DFT results

| Crystal | Case | Functional | Remark | Result |
|---|---|---|---|---|
| interstitial Cl beneath the Ni-terminated (100) surface of δ-Ni2Si | in the b < a < c setting, Cl surface density 1.9 atoms/nm², most stable site at depth d, 2.15 Å ≤ d ≤ 4.3 Å | BEEF-vdW on rescaled rev-vdW-DF2 geometries | the same calculation in rev-vdW-DF2 missed its lab check on pure metals; the clean slab may be magnetic; a whole plane shifted sideways, so it may depend on the slab's size; metastable, as a structure with a displaced host atom lies over 1 eV lower | Cl absorption energy relative to gas-phase HCl − ½ H2 (negative = exothermic) 6.41 eV |
| subsurface interstitial S in stepped Rh(211) | most stable subsurface site within 2.15 Å of the surface, 1.4 S per nm² | r2SCAN+rVV10 on rescaled rev-vdW-DF2 geometries | the same calculation in rev-vdW-DF2 missed its lab check on pure metals; the slab may have a lower magnetic state; a host atom moved far off its site | ΔE_abs of S vs. gas-phase H2S − H2 (negative = exothermic) -0.06 eV; energy relative to the S adatom 2.72 eV |
| interstitial O atom in the subsurface layers of the Al/Rh-terminated RhAl(110) slab | O coverage of 1.3 atoms/nm², most favorable site 2.15 to 4.3 Å beneath the surface | r2SCAN+rVV10 on rescaled rev-vdW-DF2 geometries | the same calculation in rev-vdW-DF2 missed its lab check on pure metals | ΔE_abs of O vs. gas-phase H2O − H2 (negative = exothermic) 3.05 eV; energy relative to the O adatom 3.73 eV |
| subsurface interstitial H in stepped Ir(211) | H coverage of 1.4 atoms/nm², most favorable site 2.15 to 4.3 Å beneath the surface | RPBE on rescaled rev-vdW-DF2 geometries | - | E_abs(H) vs. ½ H2(g) (exothermic if < 0) 1.11 eV |